Simulation summary

Within r2SCAN, CuSc7Zr8N16 (P-3m1) (rich: N) is found to have a surface energy of the lowest termination of the easiest face at the N-rich limit of 1.64 J/m² and a work function of the lowest termination of the easiest face at the N-rich limit of 6.03 eV.

ordered Hf0.75Zr0.25N (P63/mmc) was studied in r2SCAN, where its surface energy of the lowest termination of the easiest face at the N-rich limit equals 1.62 J/m² and its work function of the lowest termination of the easiest face at the N-rich limit equals 3.97 eV.

Within r2SCAN, Nb2WRe5N12 (Amm2) (rich: N) is found to have a surface energy of the lowest termination of the easiest face at the N-rich limit of 0.73 J/m² and a work function of the lowest termination of the easiest face at the N-rich limit of 7.44 eV.